Computed values

ZnCo3O7 (R-3) | r²SCAN+U shifted to the HSE06 gap | calculated optical absorption onset relative to E$_g$: 0.04 eV | direct absorption onset at α = 10 μm⁻¹: 2.47 eV | direct absorption coefficient at 589 nm: 0.00 per μm | maximum theoretical PV efficiency for a 0.5-micrometer-thick absorber (direct absorption only): 15.0 %
Ba$_2$AgGaS$_4$ (P2$_1$/c) | r²SCAN+rVV10 | DOS effective mass m$_d$* of the conduction band: 0.58 m₀ | 300 K effective density of conduction-band states N$_C$: 1.1e+19 cm⁻³ | energy of the next conduction band above the lowest one: 0.05 eV | hole effective mass m$_h$*: 1.1 m₀ | valence-band density-of-states effective mass: 1.9 m₀ | effective density of states in the valence band at 300 K: 6.8e+19 cm⁻³
Ni$_4$PtZn$_3$ (Pmma) | r²SCAN | formation energy: -0.22 eV/atom
C$_5$H$_7$N$_3$O$_2$ (P$\bar{1}$) | r²SCAN+rVV10 shifted to the HSE06 gap | long-wavelength refractive index: 1.70 | electronic contribution to the dielectric constant: 2.88 | refractive index n (λ = 589 nm): 1.73 | static electronic birefringence: 0.329 | refractive-index anisotropy at 589 nm: 0.360 | Abbe number: 34
Ba$_4$PuRu$_3$O$_{12}$ (R$\bar{3}$m) | r²SCAN | formation energy: -2.38 eV/atom
antifluorite Li$_2$Se | r²SCAN | mean net atomic charge of Li from Bader analysis: 0.88 e | mean net atomic charge of Se from Bader analysis: -1.76 e
CaLa$_2$PdO$_6$ (P2$_1$/c) | r²SCAN | average QTAIM atomic volume of Ca: 10.6 Å³ | average QTAIM atomic volume of La: 18.4 Å³ | average QTAIM atomic volume of Pd: 10.7 Å³ | average QTAIM atomic volume of O: 13.1 Å³
TaCoNiPt (Pmmm) | r²SCAN | formation energy: -0.39 eV/atom